Computed values

| Formula | Case | Method | Remark | Rice-Wang change in the work of separation per solute atom (negative if embrittling) (solute at its most stable site on either fracture surface) [eV] | Change in the work of separation per area (solute at its most stable site on either fracture surface) [J/m²] |
|---|---|---|---|---|---|
| bcc Mo Σ13 (431)[-111] symmetric tilt grain boundary containing O | A = 1.01 nm² per solute | r2SCAN | only its sign was checked against measurements | -1.93 | -0.31 |